formula; space group; system; method; remark; Mo local moment for q = +3 (PAW sphere) [μ_B]
rhombohedral barium titanate; R3m; Mo interstitial; r²SCAN; "the spin is unsure; a lower state may be missing; the guest may have taken a host atom's site"; 1.34